DFT results

At the r2SCAN+rVV10 level, H2 adsorbed on a full inhibitor layer of pivalic acid (bound by tBuCOOH → C5H9O2* + ½ H2; 3.8 per nm²) on Ru (0001), bare (simulation cell cross-section 1.57 nm²) (remark: this method missed its lab check on layers' densities and losses; a bond of the adsorbed molecule is much longer than in the gas) shows an adsorption energy for molecular (undissociated) adsorption, negative if favourable of -0.64 eV.
According to optB88-vdW//r2SCAN+rVV10, AlCl3 adsorbed on a full inhibitor layer of aniline (bound by aniline → C6H6N* + ½ H2; 2.7 per nm²) on W (110), bare (simulation cell cross-section 1.48 nm²) (remark: not checked against measurements) has an adsorption energy for molecular (undissociated) adsorption, negative if favourable of -1.74 eV.
At the RPBE//r2SCAN+rVV10 level, methoxo(methyl)bis(methylcyclopentadienyl)hafnium adsorbed on TiN(111) covered by a complete O layer continuing the N sublattice, with H on one third of the O atoms (simulation cell cross-section 1.62 nm²) (remark: not checked against measurements) shows an adsorption energy for molecular (undissociated) adsorption, negative if favourable of 0.30 eV.
At the r2SCAN+rVV10 level, H2 adsorbed on methylated amorphous SiO2 (a model of SiOCH), with 2.8 Si-CH3 and 1.4 OH per nm², carrying the product of O-H* + Ru(EtCp)(NC4H4) → O-Ru(EtCp)* + pyrrole (simulation cell cross-section 1.45 nm²) (remark: not checked against measurements; one patch of a glass that a learned potential made; the reference surface relaxed to a lower form; the slab may have a lower form) shows an adsorption energy for molecular (undissociated) adsorption, negative if favourable of -0.60 eV.
According to rev-vdW-DF2//r2SCAN+rVV10, TiI4 adsorbed on bare Cu(111) (0.88 nm² cell) (remark: this method missed its lab check on desorption) has an adsorption energy for molecular (undissociated) adsorption, negative if favourable of -2.26 eV.
At the HSE06-D3(BJ)//r2SCAN+rVV10 level, Si3H8 adsorbed on amorphous HfO2 with 6.7 OH per nm² (1.19 nm² cell) (remark: not checked against measurements; one patch of a glass that a learned potential made) shows an adsorption energy for molecular (undissociated) adsorption, negative if favourable of -1.04 eV.
At the rev-vdW-DF2//r2SCAN+rVV10 level, tris(methylcyclopentadienyl)yttrium adsorbed on a-Si3N4 slab terminated by NH2 (4.3 nm⁻²) and NH (4.3 nm⁻²) (simulation cell cross-section 1.16 nm²) (remark: not checked against measurements; one patch of a glass that a learned potential made; the reference surface relaxed to a lower form; the slab has a lower form) shows an adsorption energy for molecular (undissociated) adsorption, negative if favourable of -1.32 eV.
At the r2SCAN+rVV10 level, bis(ethylbenzene)molybdenum adsorbed on amorphous WO3 surface bearing 4.1 OH groups per square nanometer, a model of the native oxide on W metal (simulation cell cross-section 1.46 nm²) (remark: not checked against measurements; an electron probably moves on adsorption; one patch of a glass that a learned potential made; the adsorbed molecule is an ion) shows an adsorption energy for molecular (undissociated) adsorption, negative if favourable of -1.76 eV.